First-principles data

r2SCAN + T-matrix run on cubic MgO (Fm-3m, #225), Cu replacing Mg, neutral, 1 unpaired electron (remark: not checked against measurements; leaves out scattering by the defect's spin or reorientation) finished: lowest resonant phonon-scattering frequency (sharp or broad, from the scattering phase shifts) = 5.5 THz